## (010)-oriented NbVO5 surface (Cm), 7.4 Å film
r2SCAN+rVV10 results
conduction band minimum below the vacuum level: 4.99 eV

## Ge3Hf3N8 (C2)
LAK results
direction-averaged hole mass m_h (harmonic mean): 1.018 mₑ